## MgSnN2 (magnesium tin nitride) (space group R3m, rhombohedral), (11-20) slab, 10.1 Å film
DFT-LDA results
surface energy σ: 1.6 J/m²

## CdSnO3 (space group C2/m)
GGA-PBE results
atomic volume: 14 Å³ per atom

## NbTi3O8 (niobium titanium oxide) (space group Cmmm, orthorhombic), neutral O vacancy (site 3 of 3), 24-atom cell, from the pure elements
GGA-PBEsol results
defect formation enthalpy ΔH_f: 5.4 eV

## Mo3TlTe3 (molybdenum thallium telluride) (space group P63/m, hexagonal), (0001) slab, 9.1 Å film
GGA-PBEsol results
computed electronic band gap: 0.2 eV

## Ga2Al3P2As3 (space group Imm2), (100) surface, 4.0 Å film
GGA-PBEsol results
computed smallest valence-to-conduction band gap at the same k-point: 1.905 eV

## TiNbB4 (titanium niobium boride) (space group P-3m1, trigonal), neutral B vacancy, 54-atom cell
GGA-PBEsol results
D(E) averaged from about 0.4 eV below to about 0.4 eV above E_F: 0.218 states/eV per atom

## Al5P3As2 (space group Cm, monoclinic), neutral As vacancy (site 2 of 2), 30-atom cell, from the pure elements
GGA-PBEsol results
defect formation enthalpy ΔH_f: 3.6 eV

## GaAlAs2 (gallium aluminum arsenide) (space group Pmn21, orthorhombic), (1 0 0) slab, 10.1 Å film
GGA-PBE results
surface energy σ: 0.6 J/m²

## ZrGeO4(1 0 0) (space group I-4m2, tetragonal), 7.6 Å film
GGA-PBE results
electron affinity (EA): 3.8 eV

## SrSi, (100) film, about 9 Å thick, with Sc for the outermost Sr
DFT-LDA results
E_vac − E_F: 4.1 eV

## GaAl2P3 (space group Imm2)
r²SCAN results
polycrystalline shear modulus in the Voigt-Reuss-Hill approximation: 53.40 GPa
VRH Young's modulus: 133.7 GPa

## Pb2SeS, freestanding sheet
GGA-PBE results
remark: doubtful
VBM depth below vacuum: 6.6 eV